DFT results

We ran GGA-PBEsol on NaAg₂AlCl₆ in Fm3̄m and found that its computed band gap is 1.47 eV.
We ran SOGGA11 on Ruddlesden-Popper Sr2TiO4 in I4/mmm (+4.5% shear strain between [110] and [001]) and found that its energy relative to the unstrained cell is 5.505 meV/atom and its shear stress is 2.735 GPa.